{"formula": "TaWNi", "sg": "Ima2", "xc": "optB86b-vdW", "density of states within about 0.4 eV of the Fermi level [states/eV per atom]": 0.871, "energy of mixing from W2Ni and Ta2Ni in the I4/mcm structure [meV/atom]": -15.21}
{"formula": "HgSbP", "sg": "Cm", "xc": "rVV10", "density of states within about 0.4 eV of the Fermi level [states/eV per atom]": 0.182, "highest zone-centre vibration of the computed cell [cm⁻¹]": 324.3}
{"formula": "CaMgScAg₃", "sg": "I4/mmm, No. 139", "xc": "PBEsol", "density of states within about 0.4 eV of the Fermi level [states/eV per atom]": 0.589, "shear modulus (Hill average) [GPa]": 12.52, "Young's modulus (Hill average) [GPa]": 35.20, "highest zone-centre vibration of the computed cell [cm⁻¹]": 223.8, "energy of mixing from Ca2ScAg3 and Mg2ScAg3 in the P4/mmm structure [meV/atom]": 13.70, "Poisson's ratio (Hill average)": 0.405}
{"formula": "Co2Al2SiGe", "sg": "Imma", "xc": "r2SCAN+rVV10", "density of states within about 0.4 eV of the Fermi level [states/eV per atom]": 0.338, "spin polarisation near the Fermi level [%]": 26.26, "largest spin moment on one atom [μB]": 0.612}
{"formula": "paramontroseite VO₂", "sg": "Pnma, No. 62", "case": "strained +1.8% in shear between [001] and [100]", "xc": "BEEF-vdW", "density of states within about 0.4 eV of the Fermi level [states/eV per atom]": 0.533, "spin polarisation near the Fermi level [%]": 96.91, "largest spin moment on one atom [μB]": 1.069, "energy relative to the unstrained cell [meV/atom]": 0.510, "shear stress [GPa]": 0.822}
{"formula": "Ag4Cu4Bi3Sb", "sg": "P-43m", "xc": "r2SCAN", "density of states within about 0.4 eV of the Fermi level [states/eV per atom]": 0.357, "highest zone-centre vibration of the computed cell [cm⁻¹]": 167.8, "energy of mixing from AgCuSb and AgCuBi in the F-43m structure [meV/atom]": -0.122}
{"formula": "Ge₃In₂S₆", "sg": "R3m, No. 160", "case": "in the Ge₃Bi₂S₆ lattice", "xc": "HSE06", "density of states within about 0.4 eV of the Fermi level [states/eV per atom]": 0.139}
{"formula": "MnPt₂Ni₂", "sg": "C2/m, No. 12", "xc": "PBEsol", "density of states within about 0.4 eV of the Fermi level [states/eV per atom]": 1.394, "spin polarisation near the Fermi level [%]": -4.27, "highest zone-centre vibration of the computed cell [cm⁻¹]": 315.6, "largest spin moment on one atom [μB]": 2.830}